Computed values

amorphous In-Zn oxide (In:Zn = 1:1), hydroxyl's O at interstitial H (charge +1) by LAK with a full core hole on r2SCAN geometries (remark: such values missed their lab check; a learned potential made the glass; some sites aren't minima in HSE06; most sites include a lasting rearrangement of the glass) -> normalized first moment of the O K-edge XAS (528 to 548 eV, 1 eV broadening, aligned to the measured ZnO peak), averaged across the 5 sites with bonds to 2 In and 1 Zn 539.35 eV, center of gravity of the O K-edge absorption from 528 to 548 eV (mean of the 4 sites coordinated to 3 In, 1 eV broadening, energy scale calibrated to the measured ZnO peak) 539.23 eV, normalized first moment of the O K-edge XAS (528 to 548 eV, 1 eV broadening, aligned to the measured ZnO peak), averaged across the 3 sites with bonds to 1 In and 2 Zn 539.32 eV, center of gravity of the O K-edge absorption from 528 to 548 eV (mean of the 3 sites coordinated to 3 Zn, 1 eV broadening, energy scale calibrated to the measured ZnO peak) 539.40 eV, O K-edge onset shift relative to the same atom without the defect, averaged over 15 sites 1.84 eV, O K-edge absorption onset shift relative to the same atom without the defect, minimum over 15 sites 1.03 eV